DFT results

| Crystal | Case | Functional | Remark | Result |
|---|---|---|---|---|
| dehydrated a-SiO2 (strained, exposed Si sites, 1.4 free OH nm⁻²) | C atom (in C3H6O; bonded to O and 2 C, and to O of the surface) of reacted acetone (inserted into a surface Si-O bond), surface coverage 0.69 nm⁻² | HSE06 ΔSCF on r2SCAN+rVV10 geometries | its lab check passed, but had no case like this; one small patch, and a learned potential made the glass; the surface is metastable, as it has a lower form; other products may be lower | C 1s XPS peak position on a binding-energy scale zeroed at the adsorbate-free surface's vacuum level and calibrated with one measured line 294.24 eV |
| amorphous HfO2 with 6.7 F per nm² | C atom (bonded to 2 C and N) of intact adsorbed aniline, coverage 0.84 per nm² | HSE06 ΔSCF on r2SCAN+rVV10 geometries | its lab check passed, but had no case like this; one small patch, and a learned potential made the glass; the surface is metastable, as it has a lower form | C 1s XPS peak position on a binding-energy scale zeroed at the adsorbate-free surface's vacuum level and calibrated with one measured line 292.17 eV |
| bare Ru(0001) | C atom (bonded to 2 O and C, and to Ru of the surface) of intact adsorbed CF3COOH, coverage 0.99 per nm² | PBEsol ΔSCF on r2SCAN+rVV10 geometries | its lab check passed, but had no case like this | Fermi-referenced C 1s XPS binding energy calibrated to a single measured peak 286.36 eV |
| pristine molybdenum (110) substrate | C atom (bonded to H and 2 O, and to Mo of the surface) of intact adsorbed HCOOH, surface coverage 0.89 nm⁻² | PBEsol ΔSCF on r2SCAN+rVV10 geometries | - | Fermi-referenced C 1s XPS binding energy calibrated to a single measured peak 286.26 eV |
| amorphous Al2O3 with 7.2 OH per nm² | C atom (bonded to 4 C) of intact adsorbed tBuCOOH, coverage 0.90 per nm² | HSE06 ΔSCF on r2SCAN+rVV10 geometries | one small patch, and a learned potential made the glass; the surface is metastable, as it has a lower form | C 1s XPS peak position on a binding-energy scale zeroed at the adsorbate-free surface's vacuum level and calibrated with one measured line 291.42 eV |
| clean Si(100)-p(2×2) with buckled dimers | C atom (bonded to 3 H and N; one of 8 alike) of intact adsorbed Zr(NMe2)4, surface coverage 0.85 nm⁻² | r2SCAN ΔSCF on r2SCAN+rVV10 geometries | its lab check passed, but had no case like this | C 1s XPS peak position on a binding-energy scale zeroed at the adsorbate-free surface's vacuum level and calibrated with one measured line 290.97 eV |
| gaseous (bis(trimethylsilyl)amido)diethylindium (InEt2(hmds)) | C atom (bonded to 3 H and C; one of 2 alike), free molecule | PBEsol ΔSCF on r2SCAN+rVV10 geometries | its lab check passed, but lacked some of these elements | C 1s BE (vs. E_vac, one-point calibration to experiment) 290.23 eV; C 1s core-level shift with respect to C bound to 4 H atoms in gaseous CH4 -0.61 eV |